Calculated properties

## reaction Ni(iPr-amd)2* → Ni(CH3CH(CH3)NC(CH2)NCH(CH3)CH3)(iPr-amd)* + H* on Ni/Si-terminated NiSi(111) precovered with 3.9 I per nm², 1.54 nm² cell, iPr-amd: N,N'-diisopropylacetamidinate
RPBE//rev-vdW-DF2 results
remark: the barrier may be too high, as the path starts above the reactants' lowest state; the reactant is unbound in this method, so this means little
activation barrier from the adsorbed reactant: 1.87 eV